{"compound": "LuAl2", "space_group": "#227", "system": "V_Al-V_Lu divacancy", "method": "RPBE", "remark": "the same calculation in r2SCAN missed its lab check on diffusion in compounds", "migration barrier E_m [eV]": 0.67, "E_a of diffusion including the defect formation energy, stoichiometric compound at 300 °C [eV]": 3.64}
{"compound": "Si–Si cleavage step in silicon wet etching by aqueous OH⁻ with N(CH3)4⁺ (cluster model Si(OH)3-SiH3)", "system": "associative mechanism, 3 additional explicit waters, preformed etchant complex at 1 mol/L", "method": "ωB97M-V/C-PCM//B3LYP-D4", "remark": "this method missed its lab check", "G_rel of the reactant complex (RC) at 25 °C, with the infinitely separated reactants set to zero [kJ/mol]": -36.3, "G_rel of the 1st TS (forming Si–O bond, 25 °C, zero at separated reactants) [kJ/mol]": 17.8, "ΔG of the first intermediate (adduct) vs. separated reactants at 25 °C [kJ/mol]": -4.2, "relative Gibbs energy of TS2 (Si-Si cleavage, 25 °C, separated reactants = 0) [kJ/mol]": -4.4, "Gibbs energy of the 2nd intermediate with respect to the infinitely separated reactants at 25 °C (bond ruptured, new group attached to the centre) [kJ/mol]": -46.8, "ΔG(separated reactants → H-transfer TS3) at 25 °C [kJ/mol]": -40.0}
{"compound": "amorphous SiO2 surface with an OH density of 4.1 nm⁻²", "system": "reaction O-H* + SiMe2(nOct)(NMe2) → O-SiMe2(nOct)* + HNMe2 (SiMe2(nOct)(NMe2) = (dimethylamino)dimethyl(octyl)silane), slab cell with a surface area of 2.90 nm²", "method": "optB88-vdW//r2SCAN+rVV10", "remark": "not checked against measurements; one patch of a glass that a learned potential made; the gaseous product is hardly bound there; the slab has a lower form", "reaction energy from the separated reactants to the adsorbed products [eV]": -1.03}
{"compound": "clean CoSi2(111) terminated by a Si-Co-Si trilayer", "system": "reaction Hf(NMe2)4 → Hf(NMe2)3* + NMe2* (Hf(NMe2)4 = tetrakis(dimethylamido)hafnium), 1.10 nm² slab cell, gas phase at 10 Pa", "method": "transition-state theory on optB88-vdW//r2SCAN+rVV10", "remark": "r2SCAN+rVV10 missed its lab check on sticking probabilities; crowded by its periodic images", "log10 of the first-order rate constant for reaction of the adsorbed species, in s⁻¹, at 250 °C": 8.0}
{"compound": "Al", "space_group": "Fm-3m", "system": "free-standing 1.47 nm diameter [110] nanowire, 30 atoms per repeat, 300 K, current along the wire", "method": "r2SCAN meta-GGA", "remark": "not checked against measurements", "ballistic Landauer conductance [G₀]": 21.5, "ballistic conductance normalised to cross-sectional area [×10¹⁵ S/m²]": 0.986, "ballistic G/A as a fraction of the bulk value": 0.718, "σ/σ_bulk (same constant τ)": 0.579}
{"compound": "beta-Si3N4", "system": "Rh in an interstitial position, N↑ − N↓ equivalent to 2 μB at q = +1 and 1 μB at q = 0", "method": "HSE06 hybrid DFT", "mass-weighted structural difference ΔQ = (Σ m_i ΔR_i²)^½ between charge states +1 and 0 [amu^½ Å]": 1.40, "largest shift in atomic position between the relaxed +1 and 0 charge states [Å]": 0.21}
{"compound": "amorphous Ga-Zn oxide (Ga:Zn = 1:2)", "system": "O atom (bonded to 2 Ga and 2 Zn; 3.59 Å from the defect) at interstitial H (charge +1; as a hydroxyl; nearest metals Ga at 2.4 Å, Zn at 2.5 Å, Zn at 2.5 Å, Zn at 2.6 Å and Zn at 2.8 Å)", "method": "LAK on r2SCAN geometries", "remark": "such values missed their lab check; a learned potential made the glass; includes a lasting rearrangement of the glass", "¹⁷O C_Q [MHz]": -3.00}
{"compound": "gaseous W(O)H2", "system": "name: dihydridooxotungsten", "method": "r2SCAN-D4//ωB97X-D3(BJ)", "remark": "not checked against measurements; a ground state's spin is unsure", "adiabatic electron affinity [eV]": 1.27, "anion vertical detachment energy [eV]": 1.30}
{"compound": "pristine (100) surface of TiN", "system": "H2 adsorbed on a full inhibitor layer of 3-hexyne (bound by hexyne → C6H9* + ½ H2; 2.8 per nm²), slab cell with a surface area of 1.78 nm²", "method": "r2SCAN+rVV10", "remark": "this method missed its lab check on layers' densities and losses", "adsorption energy of the intact molecule, negative when bound [eV]": -0.22}
{"compound": "clean (111) surface of copper", "system": "reaction [C2H2O2]H* + RuO4 → [C2H2O2]ORuO2(OH)* at a full inhibitor layer of acetic acid (bound by AcOH → C2H3O2* + ½ H2; 6.7 per nm²), 1.48 nm² slab cell, gas phase at 10 Pa", "method": "transition-state theory on rev-vdW-DF2//r2SCAN+rVV10", "remark": "not checked against measurements; from a constrained structure, not a true saddle; the adsorbed precursor is ionized, so this holds only at about one per cell; with estimated vibrations", "Arrhenius activation energy for reaction from the adsorbed state (250 °C) [eV]": 0.31, "log10 of the first-order rate constant for reaction of the adsorbed species, in s⁻¹, at 250 °C": 8.5, "log10(r_fwd / s⁻¹) per site at 250 °C, reverse reaction neglected": 3.2}
{"compound": "A-La2O3", "method": "r2SCAN meta-GGA", "phonon band maximum for the 120-site supercell without the non-analytical correction (NAC) [cm⁻¹]": 552}
{"compound": "single Co atom on suspended single-layer 1H-NbS2 with one V_S in the top face", "system": "at the energy maximum along the penetration reaction coordinate", "method": "rev-vdW-DF2", "energy required to deform the sheet [eV]": 1.84}
{"compound": "cubic diamond (C)", "system": "Na substitutional, q = +1, S = 2/2, without phonon–carrier scattering, n_def = 1×10²⁰ cm⁻³", "method": "HSE06 (partly with r2SCAN force constants) + T-matrix and Boltzmann transport", "remark": "the same calculation in r2SCAN missed its lab check on dopants that give free carriers; leaves out scattering by the defect's spin or reorientation; rough, as its spin state depends on the k-points", "κ_lat at 300 K with boundary scattering (L = 20 nm) [W/m·K]": 62.4, "κ_lat at 300 K with boundary scattering (L = 100 nm) [W/m·K]": 167, "κ_lat at 300 K with boundary scattering (L = 1000 nm) [W/m·K]": 327}
{"compound": "SiMe2Cl2 adsorbed on bare NiSi(010), in the setting Pnma, whose b is the shortest axis", "system": "molecularly adsorbed at 0.89 per nm²", "method": "rev-vdW-DF2", "remark": "may include a relaxation of the slab itself; the thin slab distorts; the surface is metastable, as it has a lower form; at best metastable, as a reacted form is lower in r2SCAN+rVV10", "shortest bond length between an Cl atom of the adsorbate and an Ni atom of the surface [Å]": 2.55}
{"compound": "amorphous Al2O3 surface with an OH density of 7.2 nm⁻²", "system": "full inhibitor layer of 1,3-dimethylimidazol-2-ylidene (bound by IMe → IMe*), 0.9 molecules per nm² in a 1.11 nm² surface cell", "method": "r2SCAN+rVV10", "remark": "one more molecule would fit; one patch of a glass that a learned potential made; the slab has a lower form", "HOMO level of the slab relative to vacuum [eV]": -5.45, "conduction-band edge of the slab with respect to the vacuum level [eV]": -0.83}
{"compound": "3-atom Mo cluster on Ru(0001), with a full layer of H in fcc hollows", "system": "putative global minimum, including any reaction with the surface", "method": "RPBE", "remark": "the same calculation in r2SCAN+rVV10 missed its lab check; it reacts with the surface, and a lower structure may well be missing", "island binding energy per atom with respect to well-separated adatoms (> 0 if bound) [eV]": 1.58, "energy per atom relative to the bulk metal [eV]": 0.84, "binding energy per atom relative to free atoms (positive = bound) [eV]": 4.81}
{"compound": "gaseous Mg(acac)2(NH2Me)", "system": "acac: acetylacetonato", "method": "PBE0-D3(BJ)", "shortest center-to-ligand Mg-O distance [Å]": 1.975, "longest center-to-ligand Mg-O distance [Å]": 2.016, "Mg-N bond distance, center to ligand [Å]": 2.185, "IAO partial charge of the central Mg atom [e]": 1.64, "QTAIM charge on the central Mg [e]": 1.77}
{"compound": "polar orthorhombic (Pca21) ZrO2 with Y on 6.25% of the cation sites and compensating vacancies on 1.56% of the O sites", "system": "(111) film at +1% biaxial strain, one quasi-random Zr30Y2O63 cell, uniform polarization reversal with the polar and spacer layers swapping roles", "method": "r2SCAN meta-GGA", "remark": "not checked against measurements", "ferroelectric switching energy barrier [meV per formula unit]": 25.4, "total energy change on polarization reversal with the dopant configuration frozen [meV per formula unit]": 12.4, "c-axis spontaneous polarization, half the polarization change on switching [μC cm⁻²]": 42.6}
{"compound": "β-Ga2O3:In (C2/m) with [In] = 1.6×10²¹ cm⁻³ (4.17% of the Ga sites)", "system": "dopants: neutral and periodic, site neighbors: 6 O, lattice: undoped r2SCAN, site symmetry: m, SOC: off", "method": "LAK on r2SCAN geometries", "remark": "not checked against measurements", "Ω_cell × rms electron–dopant matrix element M_kk′ for k and k′ 0.67 Å⁻¹ apart at 1.21 eV from the band edge [eV Å³]": 3}
{"compound": "a-InGaO (In:Ga = 2:1)", "system": "O atom (bonded to 2 In and 1 Ga at 1.84 to 2.13 Å), pristine, quenched model 2", "method": "LAK on r2SCAN geometries", "remark": "such values missed their lab check; a learned potential made the glass", "¹⁷O C_Q [MHz]": 3.40}
{"compound": "free-standing HfO2 slab (parent phase: antipolar orthorhombic Pbca, orientation: (100), cation layers: 6)", "system": "indexing cell 10.0 Å × 5.2 Å × 5.0 Å, O-to-NH substitution density of 2 per 26 Å² per side", "method": "one-shot HSE06 on r2SCAN+rVV10 orbitals and geometries", "remark": "not checked against measurements; sensitive to the arrangement of H", "ionisation energy change ΔIE from the bare film (bulk band-edge reference, two-face average) [eV]": -1.64}
{"compound": "amorphous LaAlO3", "method": "DD-PBE0 on r2SCAN+rVV10 cells", "remark": "a learned potential made the glass", "calculated bandgap including band-tail states [eV]": 6.30}
{"compound": "bare amorphous InGaZnO4", "system": "etch step HF(g) → F (on 1 Ga) + H (on 1 O) (HF splitting its H-F bond, starting over Ga and O), 1.16 nm² cell", "method": "HSE06-D3(BJ)//r2SCAN+rVV10", "remark": "not checked against measurements; one patch of a glass that a learned potential made", "reactant adsorption energy before reaction (negative means binding) [eV]": -0.45, "ΔE from the separated reactants to the product [eV]": -1.69}
{"compound": "otherwise hydrogen-covered, 2×1-reconstructed (001) surface of silicon", "system": "reaction SiF4(g) → SiF3* + F* (dissociative adsorption) at the two atoms of one dimer (bare Si and bare Si), lateral cell size 2.36 nm²", "method": "RPBE//r2SCAN+rVV10", "remark": "not checked against measurements", "E_ads before reaction (negative = bound) [eV]": 0.17, "ΔE_rxn (separated reactants → product) [eV]": -1.47}